Within a mean-field microkinetic model on RPBE//rev-vdW-DF2 (worse than guessing on published processes), thermal ALD of Ir on Ir(111) using IrH(CO)4 and H2 (doses: 10 Pa for 2 s then 100 Pa for 10 s, with 5 s purges) (remark: this model missed its lab check; the model has no sink for the precursor's carbon, so any that stays limits growth; no sign that the precursor is stable) is found to have an ALD process window, max. temperature (50–400 °C scanned) of 50 °C.
Si3Ge (P-4m2) with Al on 12.5% of the Ge sites (1.5×10²¹ cm⁻³) (ordered alloy, periodic array of neutral dopants, at the undoped r2SCAN lattice, no spin-orbit coupling) was studied in TASK on r2SCAN geometries (remark: not checked against measurements), where its depth of the Fermi level below the VBM (pristine host, same hole density, compensating jellium) equals 0.478 eV.
An O atom (bonded to 2 In and 1 Zn at 1.91 to 2.07 Å) in InGaZnO4 (amorphous, quench rate = 270 K/ps) (sample 2, generated by quenching, no defect introduced) was studied in LAK on r2SCAN geometries (remark: such values missed their lab check; a learned potential made the glass), where its electric quadrupole coupling constant C_Q of the O-17 nucleus equals 4.07 MHz.
Within DD-r2SCAN, Zn incorporated on the Si sublattice in α-quartz silica (net magnetization 1 μB (q = +1), 0 μB (q = 0), metastable geometry for q = +1) (remark: it has rearranged away from the named sites; the same atoms are lower as another defect; one vibration describes it poorly; such barriers missed their lab check, and real ones can be far lower) is found to have a non-radiative hole-capture barrier by Marcus theory, starting from charge state 0 of 0.09 eV.
Within r2SCAN+rVV10, the reaction HfCl3* → HfCl2* + Cl* (further dissociation; following HfCl4 → HfCl3* + Cl*; the grafted Hf is bonded to two O of the surface) on adsorbate-free monoclinic HfO2(-111) (surface cell area 1.31 nm²) is found to have a ΔZPE‡ from the initial state of the path of 0.00 eV.
Hf-substituted anatase TiO2 (5 Hf on Ti sites per 8 formula units) (P2, one SQS, σij = 0, ideal anatase frame with a ≤ b) was studied in DFT (PBEsol) (remark: the same calculation in PBEsol on the r2SCAN+rVV10 structure missed its lab check), where its a-axis high-frequency permittivity ε∞ equals 5.06, its ε∞ along b equals 5.06 and its optical permittivity ε∞ along c equals 4.75.
The initial uptake of MoCl5 after the inhibitor 3-hexyne (100 Pa; a full layer wherever it stays) on pristine W(110) compared with an amorphous Si3N4 surface carrying 4.3 NH2 and 4.3 NH groups per nm² (precursor partial pressure 10 Pa) was studied in transition-state theory on r2SCAN+rVV10 (no better than guessing on published processes) (remark: this method missed its lab check on sticking probabilities; first steps on ideal surfaces, not a film's selectivity; one patch of a glass that a learned potential made; the limits are for a further step that takes 1 s or no time; the slab has a lower form; this approach missed its lab check on selectivity; uptake on Si3N4 may be too high; uptake on W(110) is rough), where its lower bound on the uptake rate on W(110) relative to that on Si3N4 at 250 °C, as log10 equals -16.0, its lower bound on the uptake rate on W(110) relative to that on Si3N4 at 400 °C, as log10 equals -16.3, its lower bound on the uptake rate on W(110) relative to that on Si3N4 at 550 °C, as log10 equals -16.1, its upper bound on log10 of the uptake-rate ratio, W(110) to Si3N4, at 250 °C equals 0.0, its upper bound on log10 of the uptake-rate ratio, W(110) to Si3N4, at 400 °C equals -6.1 and its upper bound on log10 of the uptake-rate ratio, W(110) to Si3N4, at 550 °C equals -5.3.
gaseous WS2⁻ (quartet, anion of: tungsten disulfide) was studied in ωB97X-D3(BJ), where its zero-point vibrational energy equals 0.068 eV.
Within LAK ΔSCF on r2SCAN geometries, an O atom (of a hydroxyl; neighbours Zn at 2.06 Å (which has 4 O), Zn at 2.07 Å (4 O), Zn at 2.09 Å (4 O); H at 0.970 Å; 0.97 Å from the defect) at interstitial H (charge +1; as a hydroxyl; nearest metals Zn at 2.4 Å, Zn at 2.5 Å, Zn at 2.5 Å, Zn at 2.6 Å and Zn at 2.7 Å) in amorphous In-Zn oxide (In:Zn = 1:5) (remark: a learned potential made the glass; includes a lasting rearrangement of the glass; without the cell's charged background, about 0.2 eV higher per unit of positive charge) is found to have an O 1s BE shift vs. mean O BE of the defect-free film of 2.29 eV.
Within RPBE on rescaled r2SCAN geometries, a free-standing 0.95 nm thick (100) film of Rh [Fm-3m] (5 atomic layers) (remark: this method missed its lab check on elements' work functions) is found to have a Φ of 4.91 eV.
Within ωB97M-V//ωB97X-D3(BJ), gaseous FeOCl2⁺ (rearranged, cation of: dichlorooxoiron) is found to have a ground-state spin multiplicity (2S + 1) of 6.
electron-impact dissociative attachment of C6F12O gas forming CF3CFC(O)CF(CF3)2 and F⁻ (parent molecule: perfluoro(2-methyl-3-pentanone)) was studied in ωB97M-V//ωB97X-D3(BJ) (remark: not checked against measurements), where its 0 K thermochemical limit for the reaction equals 1.19 eV.
Within DFT (PBEsol), polar orthorhombic (Pca21) ZrO2 with Sr on 3.12% of the cation sites and compensating vacancies on 1.56% of the O sites ((111) epitaxial film, +3% biaxial strain, alloy modeled by one Zr31SrO63 SQS, polarization reversal of 32 formula units along the lowest path found without constraints) (remark: not checked against measurements) is found to have a polarization switching barrier of 10.5 meV per formula unit.
Within ωB97M-V//PBE0-D3(BJ), the gas-phase reaction B(OiPr)3 → BH(OiPr)2 + Me2CO (remark: not checked against measurements) is found to have a heat of reaction at 298 K (ΔH, negative if exothermic) of 174.4 kJ/mol, a G(products) − G(reactants) at 298 K and 1 bar of 113 kJ/mol, a G(products) − G(reactants) at 500 K and 1 bar of 70 kJ/mol and a G(products) − G(reactants) at 700 K and 1 bar of 27 kJ/mol.
The etch step (*N)2(*NH)Si(NH2) + HF(g) → (*N)2(*NH)SiF + NH3(g) (HF replacing NH2, with a neighbouring group of the surface as the proton's relay) on amorphous Si3N4 with NH2 and NH surface densities of 4.3 and 4.3 nm⁻² (initial d(Si-N) = 1.71, 1.71, 1.81, 1.85 Å at the reacting Si, 1.71 Å bond broken, cell area 1.16 nm²) was studied in HSE06-D3(BJ)//r2SCAN+rVV10 (remark: not checked against measurements; one patch of a glass that a learned potential made; one site of one small amorphous model; the surface is metastable, as it has a lower form), where its adsorption energy of the pre-reaction complex (negative if exothermic) equals -0.55 eV.
the gas-phase reaction Ti(NMe2)3(iPr-amd) → Ti(NMe2)3 + iPr-amd (iPr-amd: N,N'-diisopropylacetamidinato) was studied in a collision-limit estimate on ωB97M(2)//PBE0-D3(BJ) (remark: not checked against measurements), where its log10 of an upper bound on the high-pressure rate constant in s⁻¹ at 200 °C equals -22.4, its log10 of an upper bound on the high-pressure rate constant in s⁻¹ at 300 °C equals -14.7 and its log10 of an upper bound on the high-pressure rate constant in s⁻¹ at 400 °C equals -9.4.
the reaction TiCpCl3* + AlH3* → TiCpCl2* + AlH3Cl* on Al-terminated Al3Ti(110) was studied in harmonic transition-state theory on r2SCAN+rVV10//rev-vdW-DF2 (remark: the same calculation in rev-vdW-DF2 missed its lab check on barriers; may include the slab's own magnetism; only an estimate, as no saddle converged), where its 200 °C forward rate constant per site at unit coverages, log10(k/s⁻¹) equals 6.5, its 300 °C forward rate constant per site at unit coverages, log10(k/s⁻¹) equals 7.5, its 400 °C forward rate constant per site at unit coverages, log10(k/s⁻¹) equals 8.3 and its log10 of the reverse rate coefficient in s⁻¹ per surface site at 300 °C, for unit coverages of the reacting species equals -1.0.
Within r2SCAN with HSE06 band edges, Ru at an interstitial site in hexagonal molybdenum disilicide (chemical potentials referenced to the elemental phases) (remark: an unsure finite-size correction; a lower state may be missing; not checked against measurements) is found to have a defect formation energy at mid-gap of 4.67 eV and a lowest-formation-energy charge state at midgap of -2 e.
Within HSE06 hybrid DFT, La incorporated on the Ga sublattice in GaAl7N8 [Cm, monoclinic] (chemically ordered alloy, elemental reservoirs (Δμi = 0 for all species)) (remark: a hybrid suits this metal reservoir poorly; not checked against measurements) is found to have a defect formation energy at mid-gap of 1.55 eV, a lowest-formation-energy charge state at midgap of 0.00 e, a ΔEf(q = +1) with the Fermi energy at the VBM of 0.93 eV and a ΔEf(q = 0) with the Fermi energy at the VBM of 1.55 eV.
the gas-phase reaction Ru(allyl)2(cod) + NH3 → Ru(allyl)(NH2)(cod) + propene (cod: 1,5-cyclooctadiene) was studied in transition-state theory on r2SCAN-D4//PBE0-D3(BJ) (remark: not checked against measurements; the barrier from the reactants' complex may be much higher), where its log10 k_eff (s⁻¹) per molecule at 100 Pa co-reactant pressure and 200 °C equals -12.5, its log10 k_eff (s⁻¹) per molecule at 100 Pa co-reactant pressure and 300 °C equals -9.8 and its log10 k_eff (s⁻¹) per molecule at 100 Pa co-reactant pressure and 400 °C equals -7.9.
Within transition-state theory on optB88-vdW//r2SCAN+rVV10, bis(cyclopentadienyl)dihydridomolybdenum adsorbed on clean (111) surface of copper (0.88 nm² supercell, gas pressure 10 Pa) (remark: not checked against measurements) is found to have a log10 of the equilibrium fractional coverage by the intact molecule at 250 °C, ignoring reactions of -1.7.
Sr+Zr co-substituted GaN in the zinc blende structure (cation site fractions: Sr 8.33%, Zr 8.33%) (zero external stress, random alloy modelled by one Ga40Sr4Zr4N48 SQS) was studied in DFT-LDA (remark: not checked against measurements), where its energy above the wurtzite phase equals 25.7 meV per formula unit.
P incorporated on the Si sublattice complexed with F incorporated on the O sublattice in sinoite (disilicon dinitride oxide) (q = 0) was studied in r2SCAN meta-GGA (remark: such values missed their lab check; the frozen core may make Si's shifts 10 to 20% too large), where its initial-state Si 2p core-level binding energy shift relative to the pristine crystal for an atom 2.8 Å from the defect center equals 0.12 eV, its initial-state Si 2p core-level binding energy shift relative to the pristine crystal for an atom 2.9 Å from the defect center equals 0.08 eV, its initial-state Si 2p core-level binding energy shift relative to the pristine crystal for an atom 3.0 Å from the defect center equals -0.02 eV, its initial-state Si 2p BE shift vs. pristine bulk (one atom at 3.1 Å from the defect center, lower-valued of 2 distinct environments there) equals -0.19 eV, its initial-state Si 2p core-level shift (CLS, binding-energy scale) from pristine bulk for one atom in the shell 3.1 Å from the defect center, higher in value of the shell's 2 site classes equals 0.07 eV and its initial-state Si 2p core-level binding energy shift relative to the pristine crystal for an atom 3.2 Å from the defect center equals -0.13 eV.
Sn on Si's site next to interstitial N in diamond cubic Si [Fd-3m] (charge 0, spin 1/2, about Cs symmetry, nucleus: N with 3 Si at 1.73 to 1.76 Å, part of the defect, 1.73 Å from the atom with the most spin) was studied in PBEsol on HSE06 geometries (remark: sensitive to the k-mesh), where its isotropic hyperfine parameter A_iso of ¹⁴N equals 0.16 MHz, its ¹⁴N anisotropic hyperfine constant b (A∥ = a + 2b) equals 0.27 MHz, its CQ(¹⁴N) equals -2.14 MHz and its net unpaired spin inside the atomic Voronoi polyhedron equals 0.006 electrons.
Within CCSD(T)//PBE0-D3(BJ), the gas-phase reaction B(SiH3)Cl2 → BCl2 + SiH3 (remark: not checked against measurements) is found to have a bond dissociation enthalpy, ΔH_298 of 355.9 kJ/mol.
An H atom (neighbours Zn at 1.57 Å (which has 3 O), Zn at 1.72 Å (3 O); nearest O at 2.89 and 2.90 Å) at an O vacancy holding two H (charge 0; as two H on metals; the missing O was bonded to 1 Ga and 3 Zn; nearest metals Zn at 2.0 Å, Zn at 2.1 Å, Ga at 2.6 Å, Zn at 2.8 Å and Zn at 3.3 Å) in non-crystalline In–Ga–Zn oxide with [In]:[Ga]:[Zn] = 1:3:6 was studied in LAK on r2SCAN geometries (remark: such values missed their lab check, which had only other elements; a learned potential made the glass), where its ²H quadrupolar coupling constant (C_Q) equals 0.070 MHz and its ηQ equals 0.51.
Within r2SCAN on r2SCAN+rVV10 geometries, a C atom (bonded to 2 H and 2 C; one of 2 alike) of intact adsorbed (benzene)(1,3-cyclohexadiene)ruthenium on bare Mo(110) (coverage 0.89 per nm²) (remark: partly dissociated, with a bond stretched by over 18%; the hole is probably overscreened in this small cell; a charge-transfer final state, so the main line may lie higher) is found to have a Bader atomic charge q(C) in the core-hole final state, hole charge counted of -1.04 e and a Bader electrons gained by the adsorbate upon core-hole creation (overestimates the charge transfer) of 0.75.
Interstitial N complexed with interstitial N in gallium nitride (charge +2, Cs symmetry, local vibrational mode: the 4th highest of 8 found about its light atoms) was studied in r2SCAN meta-GGA (remark: the defect has a further local mode, which wasn't calculated), where its mode kinetic energy fraction on N at 1.36 Å from the defect's N equals 0.46, its mode kinetic energy fraction on N at 1.34 Å from the defect's N equals 0.37, its fractional contribution of one of the defect's two nitrogen atoms to the kinetic energy of the mode equals 0.10 and its modal KE fraction on the other defect N equals 0.03.
gaseous WF2Cl (name: chlorodifluorotungsten) was studied in B2GP-PLYP-D3(BJ)//ωB97X-D3(BJ) (remark: the doublet is spin-contaminated, so the true gap may differ much), where its change in electronic energy from quartet to doublet equals 0.24 eV.
zinc blende AlN doped with 16.7% La on the cation sites (zero external stress, random alloy modelled by one Al40La8N48 SQS) was studied in DFT-LDA (remark: not checked against measurements), where its energy above the wurtzite phase equals 135.4 meV per formula unit.
substitutional strontium at the Hf site in the 180° polarization domain wall lying on (010) in Pca2_1 HfO2 (locally Pbca wall with tetragonal-mode reversal but no polar-layer shift, one q = -2 defect per 106 Å² of wall, located at (0, 0, 0) in the non-polar parent cell) was studied in r2SCAN+rVV10 (remark: not checked against measurements; uncorrected for its images' field, which can attract the wall), where its E_bind (defect–wall, positive when attractive) equals 0.109 eV and its energy difference between the two domains (absolute value) equals 0.000 eV.
Within RPBE//rev-vdW-DF2, the reaction cyclo[C(CH2)CHCHCHCH]* → cyclo[C(CH2)CCHCHCH]* + H* on Pt(111) is found to have an ETS − EIS, with the adsorbed reactant as initial state of 1.59 eV and a TS energy vs. gas-phase reactant of 0.06 eV.